DFT results

| crystal | symmetry | functional | result |
|---|---|---|---|
| monoclinic CrSiF6·4H2O | P21/c, #14 | hybrid DFT (HSE06) | theoretical band gap 4.57 eV |
| cubic K6NiCl8 | Fm-3m, #225 | r²SCAN+U+rVV10 | net magnetic moment 0.13 μB/atom |
| La2Ni12P7 | P-6 | DFT (r2SCAN) | colour CIELAB (L*) 72; colour CIELAB (a*) 3; colour CIELAB (b*) 5; colour CIELAB (C*) 6 |
| tetragonal Y4Rh2IrCu | P4/mmm, #123 | DFT (r2SCAN) | mean Bader basin volume (Y) 14.8 Å³; mean Bader basin volume (Rh) 26.2 Å³; mean Bader basin volume (Ir) 27.9 Å³; mean Bader basin volume (Cu) 21.9 Å³ |
| monoclinic K2Tl3InI6 | C2/m, #12 | r²SCAN+rVV10 | volume 42.2 Å³/atom |
| rhombohedral Mg7In12Ga | R-3, #148 | DFT (r2SCAN) | volume 23.9 Å³/atom |
| triclinic Ta5Mo2 | P-1, #2 | DFT (r2SCAN) | states at Fermi level with spin-orbit coupling 0.98 per eV per atom |
| orthorhombic CsPtSn2 | Cmcm, #63 | DFT (r2SCAN) | interband ε2 (0.5 eV) 26; interband ε2 (0.75 eV) 15; interband ε2 (1 eV) 16; interband ε2 (1.25 eV) 16; interband ε2 (1.5 eV) 14; interband ε2 (2 eV) 14 |
| tetragonal Mg2Rh5GaB2 | P4/mbm, #127 | DFT (r2SCAN) | mean Bader basin volume (Mg) 5.3 Å³; mean Bader basin volume (Rh) 18.0 Å³; mean Bader basin volume (Ga) 11.6 Å³; mean Bader basin volume (B) 7.3 Å³ |
| Hf4TiN4 | I4/m | DFT (r2SCAN) | electrons per atom (filled shells, Hf 5d) 2.5; band centre from the Fermi level (filled shells, Hf 5d) -3.92 eV; electrons per atom (filled shells, Ti 3d) 2.7; band centre from the Fermi level (filled shells, Ti 3d) -2.10 eV; electrons per atom (filled shells, N 2p) 4.1; band centre from the Fermi level (filled shells, N 2p) -5.65 eV |
| tetragonal Sr2PtN2 | I4/mmm, #139 | DFT (r2SCAN) | field gradient Vzz (Sr) 4.23 ×10²¹ V/m²; field gradient's asymmetry (Sr) 0.08; quadrupole coupling size (Sr) 31.2 MHz; highest NQR line (Sr) 5.20 MHz; field gradient Vzz (N) -2.64 ×10²¹ V/m²; field gradient's asymmetry (N) 0.06 |
| tetragonal BaCa4Mg | P4/mmm, #123 | DFT (r2SCAN) | interband ε2 (3 eV) 3.3; interband ε2 (5 eV) 3.0 |